First-principles data

Task: estimate the SevenNet-0 (machine-learned potential) result for CoNi₂Cu (space group Pmm2, no. 25) (remark: without LO-TO splitting).
Answer: highest zone-center phonon frequency 246 cm⁻¹

Task: estimate the PET-MAD-S 1.6 (machine-learned potential) result for AgCuPdSn (space group Pmn2₁, no. 31) (remark: without LO-TO splitting).
Answer: highest zone-center phonon frequency 182 cm⁻¹

Task: estimate the PBE result for MgZn₄SeTe₄ (space group Imm2, no. 44) (remark: without LO-TO splitting).
Answer: highest zone-center phonon frequency 291 cm⁻¹

Task: estimate the PBE result for scandium aluminate (space group R3c, no. 161) (remark: without LO-TO splitting).
Answer: highest zone-center phonon frequency 678 cm⁻¹

Q: What does MACE-MPA-0 (machine-learned potential) give for CoNiAlAs (space group Pmc2₁, no. 26) (remark: without LO-TO splitting)?
A: The highest zone-center phonon frequency is 334 cm⁻¹.

Q: What does PET-OMat-S (machine-learned potential) give for Ti2ZrCN2 (space group I4mm) (remark: without LO-TO splitting)?
A: The highest zone-center phonon frequency is 643 cm⁻¹.

Task: estimate the PBE+D3(BJ) result for CdZnCl4 (space group P2/m) (remark: without LO-TO splitting).
Answer: highest zone-center phonon frequency 245 cm⁻¹

Task: estimate the PET-OMat-S (machine-learned potential) result for ThRu₂Ge₂ (space group I4/mmm, no. 139) (remark: without LO-TO splitting).
Answer: highest zone-center phonon frequency 279 cm⁻¹

Q: What does PET-OMAD-S (machine-learned potential) give for Zr₂Ti₂NbN₅ (space group Immm, no. 71) (remark: without LO-TO splitting)?
A: The highest zone-center phonon frequency is 600 cm⁻¹.

Task: estimate the PET-MAD-S 1.6 (machine-learned potential) result for Ta₂MoSi₆ (space group C222, no. 21) (remark: without LO-TO splitting).
Answer: highest zone-center phonon frequency 415 cm⁻¹

Task: estimate the PBE result for In₂CS (space group P3m1, no. 156) (remark: without LO-TO splitting).
Answer: highest zone-center phonon frequency 500 cm⁻¹

Task: estimate the PET-OMat-S (machine-learned potential) result for ZnSnBi₂ (space group R3m, no. 160) (remark: without LO-TO splitting).
Answer: highest zone-center phonon frequency 162 cm⁻¹

Q: What does LDA give for a 2D sheet of carbon (space group R-3m, no. 166) (2-layer-thick film) (remark: without LO-TO splitting)?
A: The highest zone-center phonon frequency is 1618 cm⁻¹.

Q: What does MACE-MPA-0 (machine-learned potential) give for MnFeTe₂ (space group P-3m1, no. 164) (remark: without LO-TO splitting)?
A: The highest zone-center phonon frequency is 159 cm⁻¹.

Q: What does PBE give for MoSi₃C₄ (space group P3m1, no. 156) (remark: without LO-TO splitting)?
A: The highest zone-center phonon frequency is 819 cm⁻¹.

Q: What does PET-MAD-S 1.6 (machine-learned potential) give for CuZnSn (space group Fmmm, no. 69) (remark: without LO-TO splitting)?
A: The highest zone-center phonon frequency is 227 cm⁻¹.

Q: What does r2SCAN give for MgFeF4 (space group Cmmm) (remark: without LO-TO splitting)?
A: The highest zone-center phonon frequency is 511 cm⁻¹.

Task: estimate the PBE result for WGeSi (space group Cmcm, no. 63) (remark: without LO-TO splitting).
Answer: highest zone-center phonon frequency 366 cm⁻¹

Q: What does PBEsol give for HfTi₂N₃ (space group P-3m1, no. 164) (remark: without LO-TO splitting)?
A: The highest zone-center phonon frequency is 577 cm⁻¹.

Task: estimate the PET-OMAD-S (machine-learned potential) result for ZrSiC₂ (space group P6₃mc, no. 186) (remark: without LO-TO splitting).
Answer: highest zone-center phonon frequency 781 cm⁻¹

Q: What does PBEsol give for CsKMnH6 (space group F-43m) (remark: without LO-TO splitting)?
A: The highest zone-center phonon frequency is 1698 cm⁻¹.

Q: What does PET-OMat-S (machine-learned potential) give for HfTiVN₃ (space group Imm2, no. 44) (remark: without LO-TO splitting)?
A: The highest zone-center phonon frequency is 602 cm⁻¹.

Q: What does PBEsol give for NiAgCu₂ (space group P4mm, no. 99) (remark: without LO-TO splitting)?
A: The highest zone-center phonon frequency is 259 cm⁻¹.

Q: What does PBEsol give for PdNiSi₂ (space group P4mm, no. 99) (remark: without LO-TO splitting)?
A: The highest zone-center phonon frequency is 391 cm⁻¹.